Computed values

When rhombohedral MoB2 (01-12)/scheelite-type HfGeO4 (112) is calculated with r²SCAN+rVV10 with HSE06 band edges (remark: this method failed a lab check: a barrier's change between two metals on one substrate), the n-type Schottky barrier is 2.10 eV and the p-type Schottky barrier is 4.14 eV.